Q: What does rVV10 give for a sheet of SnSbTe3 (P21/m) (1 layer)?
A: The E_vac − EF is 5.09 eV.

Task: estimate the r²SCAN result for ScCr2Ga4 (I4/mmm).
Answer: ΔHf -0.22 eV/atom

Task: estimate the BEEF-vdW result for the point defect Ge_Ni⁰ (site 2 of 4) in Ti5Ni5Ge6 (Pm) (32-atom supercell).
Answer: density of electronic states g(E) within roughly 0.4 eV on either side of the Fermi level 0.622 states/eV per atom

Task: estimate the PBEsol+DMFT result for the point defect Pd_Be in zinc-blende BeTe (substituted fraction x = 1/27).
Answer: maximum PM-phase persistent d-shell moment 0.098 μ_B and max. instantaneous d moment 0.589 μ_B